Simulation summary

With DD-RSH-CAM, we obtain for Cd on Ta's site in B-Ta2O5 [C2/c] a d_min(Cd–O), q = -2 of 2.14 Å, a displacement of Cd from the lattice site in charge state -2 of 0.13 Å, a d_min(Cd–O), q = -3 of 2.11 Å and a displacement of Cd from the lattice site in charge state -3 of 0.08 Å.